[DFT-r2SCAN] Zn4MgS5 in No. 156 (remark: signs depend on the cell's orientation): ions' part of the Pockels coefficient (r33) = 0.17 pm/V, ions' part of the Pockels coefficient (r13) = -0.19 pm/V, ions' part of the Pockels coefficient (r51) = -0.09 pm/V, ions' part of the Pockels coefficient (r22) = 0.15 pm/V
[r2SCAN+rVV10] Al3AsTe3 in Cm, at 300 K: median speed (heat carriers along the worst direction) = 1.2 km/s, median lifetime (heat carriers along the worst direction) = 35 ps
[DFT-r2SCAN] Y2O2Se (yttrium oxyselenide) in No. 194: mean longitudinal polar phonon = 54 meV
[DFT-r2SCAN] wurtz-stannite MgCu2SiS4: elastic constant (C44) = 26.9 GPa, elastic constant (C55) = 27.7 GPa, elastic constant (C66) = 29.7 GPa